Computed values

| Compound | Space group | Functional | Elastic stiffness c13 [GPa] | Elastic stiffness c33 [GPa] | Elastic stiffness c44 [GPa] | ν (Hill average) | Polycrystalline longitudinal elastic wave velocity v_l [km/s] | Aggregate shear-wave velocity V_S [km/s] |
|---|---|---|---|---|---|---|---|---|
| GaYN2 | P-4m2, No. 115 | DFT-PBEsol | 119.0 | 171.3 | 26.54 | 0.390 | 5.796 | 2.466 |
| AlRuTi2 | P4/mmm, No. 123 | DFT-PBEsol | 142.5 | 179.5 | 77.05 | 0.352 | 6.083 | 2.907 |